Computed values

An O vacancy (charge +1; the missing O was bonded to 1 In and 3 Zn; nearest metals Zn at 1.7 Å, In at 1.8 Å, Zn at 2.2 Å, Zn at 2.7 Å and In at 3.2 Å) in a-InZnO (In:Zn = 1:2) was studied in LAK on r²SCAN geometries (remark: not checked against measurements; a learned potential made the glass; it may ionize in a larger cell; this form is never the stable one in HSE06), where its standard deviation of the whole ESR pattern from In, Ga and H hyperfine splittings equals 192.7 mT, its standard deviation of the whole ESR pattern from In, Ga and H hyperfine splittings (without the nucleus that adds most) equals 18.9 mT and its participation ratio of the spin (as a share of a cell of about 160 atoms) equals 0.074. Within HSE06, S on O's site in alpha-quartz SiO2 [P3221] (charge +1, spin 1/2, about C1 symmetry, nucleus: O with 2 Si at 1.58 to 1.63 Å, 3.01 Å from the atom with the most spin) is found to have a net p spin on the atom (in its PAW sphere) of 0.025 electrons. The reaction Ru(tmm)(CO)3 → C7H5O3Ru* + H* (by C-H scission; Ru(tmm)(CO)3 = tricarbonyl(trimethylenemethane)ruthenium) at a full inhibitor layer of acetic acid (bound by AcOH → C2H3O* + O* + ½ H2; 3.9 per nm²), less one molecule per cell, on bare molybdenum(110) (lateral cell area 1.54 nm², under 10 Pa of gas) was studied in transition-state theory on r²SCAN+rVV10 (remark: not checked against measurements; assumes that the H is carried off; no path to this product was searched; with estimated vibrations), where its log10 of the net rate per site in s⁻¹, ignoring competing reactions (150 °C) equals -3.6, its log10 of the net rate per site in s⁻¹, ignoring competing reactions (250 °C) equals -3.5 and its log10 of the net rate per site in s⁻¹, ignoring competing reactions (350 °C) equals -3.4. Within r²SCAN + Boltzmann transport with electron-phonon scattering, sudburyite (palladium antimonide) [P63/mmc, no. 194] (remark: this method missed its lab check) is found to have a phonon-limited resistivity at 295 K (along a) of 14.0 μΩ cm, a phonon-limited resistivity at 295 K (along c) of 15.7 μΩ cm, a phonon-limited resistivity at 295 K (from the conductivity's mean over directions) of 14.5 μΩ cm and an electron mean free path at 295 K, as ρλ over the phonon-limited resistivity of 7.07 nm. a lone Ru adatom at a B step of Ru(0001) whose edge carries Co in every third site, the step having a triangular microfacet was studied in PBEsol (remark: functionals disagree on its spin; the added element's arrangement is assumed), where its distance to the nearest Ru atom (at the step's foot) equals 2.46 Å, its Bader charge (at the step's foot) equals -0.07 e and its magnitude of its Hirshfeld spin moment (at the step's foot) equals 0.00 μB. The reaction H* + H* → H2(g) (recombinative desorption) at the two atoms of one dimer (Si-H and Si-H) on H-terminated Si(001)-(2×1) with a nearby top-layer Sn atom (one atom, nearest equivalent site not bonded to the reaction site) (surface supercell of 2.36 nm²) was studied in transition-state theory on HSE06-D3(BJ)//r²SCAN+rVV10 (remark: r2SCAN+rVV10 missed its lab check on barriers), where its log10 of the rate constant of crossing the barrier in s⁻¹ (400 °C) equals -5.9, its log10 of the rate constant of crossing the barrier in s⁻¹ (600 °C) equals -1.5, its log10 of the rate constant of crossing the barrier in s⁻¹ (800 °C) equals 1.3 and its log10 of the rate constant of crossing the barrier in s⁻¹ (1000 °C) equals 3.3. Al(CH3)ClF_ads → Al(CH3)Cl_ads + F_ads on aluminum-terminated RuAl(100) was studied in RPBE//rev-vdW-DF2, where its activation barrier from the adsorbed reactant equals 0.90 eV and its energy of the transition state relative to the gas-phase reactant equals -0.65 eV. Within r²SCAN+rVV10, perovskite LaAlO3 ((110) film at 0% biaxial strain, space group R-3c) (remark: not checked against measurements; its symmetry isn't settled) is found to have a strain energy relative to the stress-free cell of 0.1 meV per formula unit and a mean in-plane stress (positive if tensile) of -0.3 GPa. wz-AlN:Sr,Ge with 8.33% Sr and 8.33% Ge as percentages of all cation sites (σ = 0, monodomain, single SQS configuration, Al40Sr4Ge4N48) was studied in LDA (remark: the same calculation in r2SCAN+rVV10 missed its lab check), where its piezoelectric constant d33 equals 6.3 pm/V, its piezoelectric constant d31 equals -2.6 pm/V, its piezoelectric constant d15 equals -4.8 pm/V and its piezoelectric constant d33,f of a clamped film (along c) equals 4.51 pm/V. Within rev-vdW-DF2//r²SCAN+rVV10, atomic N adsorbed on fluorinated anatase TiO2(101), with 5.2 terminal F and 5.2 bridging F per nm² (coverage of 0.86 nm⁻²) (remark: not checked against measurements; a bond of the surface opens) is found to have an adsorption energy (negative if bound) of -1.42 eV and an adsorption energy (against half a free N2 molecule) of 3.74 eV. A Zn atom (bonded to 4 O at 1.92 to 2.04 Å) in amorphous oxide with a metal composition of In:Ga:Zn = 1:1:2 (defect-free, melt-quenched sample 1) was studied in r2SCAN (remark: such values missed their lab check; a learned potential made the glass), where its quadrupole coupling C_Q of ⁶⁷Zn equals -15.4 MHz and its field-gradient asymmetry η equals 0.84. the reaction SiI2N(C(CH3)(NCH3))(CH3)* → SiIN(C(CH3)(NCH3))(CH3)* + I* on Si-terminated CoSi2(111) was studied in rev-vdW-DF2, where its Si-I distance in the transition state (breaking bond) equals 2.74 Å, its magnitude of the transition state's imaginary frequency (rigid slab) equals 33 cm-1, its net Bader charge on the adsorbate in the transition state equals -0.29 e and its zero-point correction to the forward barrier equals -0.01 eV. Within PBE0-D3(BJ)//ωB97X-D3(BJ), the gas-phase ion-pair formation e⁻ + HfCl2(OMe) → HfCl2⁻ + OCH3⁺ (rearranged) + e⁻ (remark: not checked against measurements) is found to have a thermochemical threshold energy at 0 K of 11.27 eV. gaseous MnBr(CO)5 (name: bromopentacarbonylmanganese) was studied in ωB97M-V//ωB97X-D3(BJ), where its root-mean-square radius of the extra electron's orbital in the relaxed anion equals 2.1 Å. An O atom (bonded to 2 In and 2 Ga at 1.95 to 2.42 Å) in amorphous oxide with a metal composition of In:Ga:Zn = 2:2:1 (defect-free, melt-quenched sample 5) was studied in r2SCAN (remark: such values missed their lab check; a learned potential made the glass), where its quadrupole coupling C_Q of ¹⁷O equals -2.05 MHz and its field-gradient asymmetry η equals 0.46. ligand exchange between RhCl(PF3)2 and SiH3N(CH3)2 to give Rh(N(CH3)2)(PF3)2 and SiH3Cl in the gas phase was studied in collision-limit rate theory on ωB97M-V//ωB97X-D3(BJ) (remark: not checked against measurements; no saddle was found, and the real rate may be far lower), where its log10 of an upper bound on the reaction probability per collision (100 °C, high-pressure limit) equals -5.8, its log10 of an upper bound on the reaction probability per collision (200 °C, high-pressure limit) equals -4.8, its log10 of an upper bound on the reaction probability per collision (300 °C, high-pressure limit) equals -4.2 and its log10 of an upper bound on the reaction probability per collision (400 °C, high-pressure limit) equals -3.7. polar orthorhombic (Pca21) ZrO2 with La on 3.12% of the cation sites and Nb on 3.12% of the cation sites (zero external stress, single Zr30LaNbO64 SQS cell, concerted ferroelectric switching via tetragonal geometry) was studied in r²SCAN+rVV10, where its volume per cation site (at the transition state) equals 34.32 Å³ and its calculated band gap (at the transition state) equals 3.75 eV. Within transition-state theory on rev-vdW-DF2//r²SCAN+rVV10, the reaction AsH3(g) + H* → AsH2* + H2(g) (exchange with a surface group; the molecule's H atom bonds to the surface group's H atom, and the rest of the molecule stays on the surface) at a surface P atom on H-covered InP(001)-2×2 (one H on each dimer, 1.39 nm² cell) (remark: not checked against measurements) is found to have a log10 of the rate of crossing the barrier in s⁻¹ (from the gas at 1 Torr, per free site, 400 °C) of -5.3, a log10 of the rate of crossing the barrier in s⁻¹ (from the gas at 1 Torr, per free site, 550 °C) of -3.8, a log10 of the rate of crossing the barrier in s⁻¹ (from the gas at 1 Torr, per free site, 700 °C) of -2.8, a log10 of the rate constant of crossing the barrier in s⁻¹ (from the adsorbed state, 400 °C) of 2.2, a log10 of the rate constant of crossing the barrier in s⁻¹ (from the adsorbed state, 550 °C) of 3.8 and a log10 of the rate constant of crossing the barrier in s⁻¹ (from the adsorbed state, 700 °C) of 5.0. Within CCSD(T)//ωB97X-D3(BJ), Br⁻ formation from gaseous SiF3Br by electron-induced ion-pair dissociation, leaving SiF3⁺ (remark: not checked against measurements) is found to have a thermochemical threshold energy at 0 K of 10.06 eV. an N vacancy near the interface of Si3N4 on the polar faces of GaN (1.2 Å into the amorphous Si3N4 from interface 1, the Ga face, (0001), of GaN against Si3N4, total charge +1, reaction: the N vacancy + H2 → 2 H on its cations) was studied in HISS + transition-state theory with a kT/h prefactor (remark: one path at one site in one model; not checked against measurements), where its log10 of the zero-point-corrected forward rate per second (at 125 °C) equals 7.2, its log10 of the zero-point-corrected forward rate per second (at 400 °C) equals 9.8, its log10 of the zero-point-corrected reverse rate per second (at 125 °C) equals -19.0 and its log10 of the zero-point-corrected reverse rate per second (at 400 °C) equals -5.7. Within PBEsol ΔSCF on r²SCAN+rVV10 geometries, a surface Ir atom (bonded to 9 Ir, and to C of the adsorbate; 1.2 Å below the adsorbate-free surface's top heavy atom) beside the adsorbed product of the step Pt(MeCp)Me3 → C9H15Pt* + H* (Pt(MeCp)Me3 dissociates at a C-H bond of the ring's methyl) on Ir(111)-(2×2) with 0.25 ML of O in fcc sites (surface coverage 0.98 nm⁻²) (remark: its lab check passed, but had no case like this; the product may have lower forms) is found to have a core-level Ir 4f7/2 binding energy (from the Fermi level, calibrated to one measured line) of 60.37 eV and a core-level Ir 4f7/2 binding-energy shift (relative to the substrate's own line) of -0.43 eV. Gd on Mg's site in MgO [Fm-3m] was studied in r²SCAN with HSE06 band edges + a polaron self-interaction correction (remark: this method missed its lab check on levels), where its zero phonon line (hole capture at charge 0) equals 6.00 eV, its relaxation energy (hole capture at charge 0) equals 1.18 eV, its mean phonon energy (hole capture at charge 0) equals 82 meV, its lower bound on the Huang Rhys factor (hole capture at charge 0) equals 14.5, its classical barrier to nonradiative capture (hole capture at charge 0) equals 4.90 eV and its emission width at 300 K (hole capture at charge 0) equals 0.76 eV. The etch step (*Si)Si(OH)3 + H2O2(g) → *Si(OH) + Si(OH)4(g) (H2O2 breaking the last Si-Si back bond; once the site has reacted with 2 H2O) on dimer-reconstructed Si(100)-(2×1) surface with each dimer atom capped by one H (cell area 1.18 nm²) was studied in r²SCAN+rVV10 (remark: this method missed its lab check on barriers; a lower path may exist), where its activation barrier (from the adsorbed state) equals 0.78 eV, its transition-state energy (relative to the separated reactants) equals 0.27 eV and its reverse barrier (from the adsorbed products) equals 6.08 eV. A Br atom (in Br3Hf; bonded to Hf, and to Hf of the surface; one of 2 alike) of reacted HfBr4 (split into Br3Hf (on Hf and O) and Br (on Hf)) on hydroxylated monoclinic HfO2(-111) surface (2.3 terminal OH/nm², 2.3 bridging OH/nm²) (surface coverage 0.76 nm⁻²) was studied in HSE06 ΔSCF on r²SCAN+rVV10 geometries (remark: not checked against measurements; other products may be lower), where its core-level Br 3d5/2 binding-energy shift (relative to Br bonded to Hf in gaseous HfBr4) equals -1.97 eV.